DFT results

| Crystal | Theory | Refractive index n along [100] at λ = 589 nm | n_b(589 nm) | Refractive index n in the crystallographic c direction at λ = 589 nm | measured |
|---|---|---|---|---|---|
| caledonite Pb5Cu2(CO3)(SO4)3(OH)6 | r²SCAN+rVV10 shifted to the HSE06 gap | 1.84 | 1.82 | 1.80 | refractive index = 1.866 (caledonite, at 589 nm, single value) |